compound, symmetry, method, result
NiRh3Ga2, P4/mmm, r²SCAN, "electrons per atom (filled shells, Ga 4p) 2.1; band centre from the Fermi level (filled shells, Ga 4p) -4.54 eV"
Tl2Zr2SnSe6, C2/m, r²SCAN+rVV10, "electrons per atom (filled shells, Tl 6s) 1.9; band centre from the valence band top (filled shells, Tl 6s) -4.90 eV; electrons per atom (filled shells, Tl 6p) 0.9; electrons per atom (filled shells, Zr 4d) 2.6; electrons per atom (filled shells, Sn 5s) 1.9; band centre from the valence band top (filled shells, Sn 5s) -5.41 eV"
Fe2WGa, Fm-3m, r²SCAN, "electrons per atom (filled shells, Fe 3d) 6.8; band centre from the Fermi level (filled shells, Fe 3d) -2.60 eV; electrons per atom (filled shells, W 5d) 5.0; band centre from the Fermi level (filled shells, W 5d) -3.37 eV; electrons per atom (filled shells, Ga 4s) 1.1; band centre from the Fermi level (filled shells, Ga 4s) -8.35 eV"
Y4AuBiSe2, P2/m, r²SCAN+rVV10, "electrons per atom (filled shells, Y 4d) 2.1; band centre from the Fermi level (filled shells, Y 4d) -2.89 eV; electrons per atom (filled shells, Au 5d) 9.6; band centre from the Fermi level (filled shells, Au 5d) -5.08 eV; electrons per atom (filled shells, Bi 6s) 1.6; band centre from the Fermi level (filled shells, Bi 6s) -11.38 eV"